monoclinic LaNbO4 (22-1) covered by monoclinic In2Ge2O7 (110) was studied in r²SCAN+rVV10 with HSE06 band edges, where its valence band offset (film relative to the substrate) equals -0.961 eV and its conduction band offset (film relative to the substrate) equals -2.34 eV. cubic Li (110) grown on orthorhombic Ni3B (010), fit 3 was studied in r²SCAN+rVV10, where its work of separation W_sep equals 2.86 J/m^2, its smallest cross-interface atomic separation equals 2.30 Å and its contact potential difference V_CPD equals -1.18 eV. 1L-HfSSe/1L-W0.75Mo0.25Te2 was studied in r²SCAN+rVV10 with HSE06 band edges (remark: unreliable, as it has next to no gap), where its conduction band offset (top layer relative to the bottom layer) equals -1.08 eV. Within r²SCAN+rVV10, orthorhombic Cd2GeAs4 (100) grown on cubic Si (111) is found to have a smallest cross-interface atomic separation of 2.37 Å. cubic InP (110) covered by cubic ScF3 (110) was studied in r²SCAN+rVV10 with HSE06 band edges, where its valence band offset (film relative to the substrate) equals -5.54 eV and its conduction band offset (film relative to the substrate) equals 1.87 eV. Within HSE06 with spin-orbit coupling where it matters, averaged at 300 K, over all directions, ordered Cd0.125Zn0.875Se (F-43m, No. 216) is found to have an average hole effective mass (HSE06) of 0.71 m_e. W (110) [Im-3m] grown on orthorhombic Bi2Al4O9 (001), fit 2 was studied in r²SCAN+rVV10, where its smallest cross-interface atomic separation equals 1.94 Å and its interface dipole Δ equals 1.63 eV. Within r²SCAN+rVV10 with HSE06 band edges, P63/mmc Hf(0001) on C2/m BaBiO3(20-1) (remark: this method failed a lab check: a barrier's change between two metals on one substrate) is found to have an n-type barrier height of -0.721 eV and a p-type barrier height of 1.31 eV. Fm-3m Au(100) on I4/mmm Ba3In2O6(001) was studied in r²SCAN+rVV10, where its smallest cross-interface atomic separation equals 2.47 Å and its interface dipole Δ equals 2.22 eV. P-3m1 CaMg2N2(0001) on R-3c Al2O3(0001) was studied in r²SCAN+rVV10, where its work of separation W_sep equals 2.14 J/m^2, its smallest cross-interface atomic separation equals 1.84 Å and its interface dipole Δ equals 0.796 eV. cubic RuAl (100) grown on cubic MgO (100), fit 2 was studied in r²SCAN+rVV10, where its smallest cross-interface atomic separation equals 2.30 Å and its interface dipole Δ equals 1.74 eV. Within r²SCAN+rVV10, monoclinic HfZrO4 (001) [ferroelectric hafnia (100)] grown on cubic Sc2O3 (100) is found to have a work of separation W_sep of 1.96 J/m^2, a smallest cross-interface atomic separation of 2.07 Å and an interface dipole Δ of 0.516 eV. cubic ErMg (100) grown on cubic BaZrO3 (100) was studied in r²SCAN+rVV10, where its smallest cross-interface atomic separation equals 2.28 Å and its interface dipole Δ equals 1.05 eV. Y2Hf2N3 (R-3m, No. 166) was studied in r2SCAN meta-GGA, where its volume per atom equals 15 Å³ per atom. Within r²SCAN+rVV10, hexagonal LiPd (10-10) grown on orthorhombic Ba2ZnAs2 (110) is found to have a smallest cross-interface atomic separation of 2.58 Å and an interface dipole Δ of 2.86 eV. Within r²SCAN+rVV10, Fm-3m Ac(111) on P63/mmc Ru(0001), fit 2 is found to have a work of separation W_sep of 3.29 J/m^2, a smallest cross-interface atomic separation of 2.71 Å and a contact potential difference V_CPD of -2.03 eV. rhombohedral SrCN2 (01-12) grown on cubic Si (110), fit 2 was studied in r²SCAN+rVV10, where its work of separation W_sep equals 0.990 J/m^2, its smallest cross-interface atomic separation equals 1.87 Å and its interface dipole Δ equals -3.39 eV. Fm-3m Al(111) on R-3m Bi2Te2S(0001) was studied in r²SCAN+rVV10, where its smallest cross-interface atomic separation equals 2.98 Å and its interface dipole Δ equals -0.212 eV. Within r²SCAN+rVV10, Pmc21 InGaN2(010) [wurtzite (10-10)] on Pmn21 Cu2CdSiSe4(110), fit 2 is found to have a work of separation W_sep of 0.897 J/m^2, a smallest cross-interface atomic separation of 1.94 Å and an interface dipole Δ of -0.0131 eV. cubic TiIr3 (110) grown on orthorhombic Ca2GeO4 (010) was studied in r²SCAN+rVV10, where its smallest cross-interface atomic separation equals 1.94 Å and its interface dipole Δ equals 2.11 eV. orthorhombic Cu2HgSiS4 (010) grown on trigonal ZrS2 (0001) was studied in r²SCAN+rVV10, where its work of separation W_sep equals 0.295 J/m^2, its smallest cross-interface atomic separation equals 2.39 Å and its interface dipole Δ equals -0.176 eV. Within r²SCAN+rVV10, Fm-3m ScN(100) on P6322 SrTa4O11(10-12) is found to have a smallest cross-interface atomic separation of 1.96 Å. 1L-PdS2/1L-SnSe was studied in r²SCAN+rVV10, where its adhesion energy equals 19.9 meV/Å^2, its separation between the two sheets equals 3.12 Å and its interface dipole Δ equals 0.126 eV. tetragonal Bi2O2Se (101) grown on tetragonal ZrSiO4 (100) was studied in r²SCAN+rVV10, where its work of separation W_sep equals 0.567 J/m^2, its smallest cross-interface atomic separation equals 1.98 Å and its interface dipole Δ equals -1.46 eV. Within r²SCAN+rVV10, Fm-3m TiN(100) on Fm-3m NaI(100), fit 2 is found to have a smallest cross-interface atomic separation of 3.34 Å and an interface dipole Δ of 0.167 eV. Within r²SCAN+rVV10 with HSE06 band edges, orthorhombic BiVO4 (010) covered by rhombohedral Sb2Te2Se (0001) is found to have a valence band offset (film relative to the substrate) of 3.01 eV and a conduction band offset (film relative to the substrate) of -0.338 eV. Within HSE06 + SOC, the AlP0.1875As0.8125/Ga0.6875Al0.3125As heterojunction, coherently strained to (001)-oriented GaAs is found to have a conduction band offset (second layer relative to the first layer) of 0.232 eV, a valence band offset (first layer relative to the second layer) of -0.474 eV, a calculated Eg(first layer) of 1.96 eV and a calculated Eg(second layer) of 1.72 eV. GeBi2Te4 on PtSTe was studied in r²SCAN+rVV10 with HSE06 band edges, where its conduction band offset (top layer relative to the bottom layer) equals -0.877 eV. ZrSiO4 (I41/amd, No. 141) was studied in r2SCAN meta-GGA, where its crystallographic density Dx equals 4.63 g/cm^3, its energy above the convex hull of competing phases equals -40 meV atom⁻¹ and its crystal binding energy relative to isolated atoms equals 7.04 eV atom⁻¹. Measurements on it find a density of 4.7 g/cm³ (zircon, mineral). Within r²SCAN+rVV10 with HSE06 band edges, I4/mmm In(101) on Ia-3 La2O3(110) (remark: this method failed a lab check: a barrier's change between two metals on one substrate) is found to have an n-type barrier height of 1.55 eV and a p-type barrier height of 3.36 eV. Within r²SCAN+rVV10, orthorhombic NiSi (001) grown on orthorhombic InPO4 (011) is found to have a smallest cross-interface atomic separation of 1.68 Å and an interface dipole Δ of -2.13 eV. Within r²SCAN+rVV10, cubic Fe3Si (100) grown on cubic Cu (100) is found to have a work of separation W_sep of 3.23 J/m^2, a smallest cross-interface atomic separation of 2.37 Å and a contact potential difference V_CPD of -0.382 eV.